* HfWO5 (Pm, monoclinic), -2% biaxial strain in the (010) plane: PET-OMat-S (machine-learned potential) average volume per atom 13.7 A^3/atom